Nb3B4 [C2/m], Hf substituting for Nb (7-fold site), 1 in 15; DFT (r2SCAN); density of states within about 0.4 eV of the Fermi level 0.273 states/eV per atom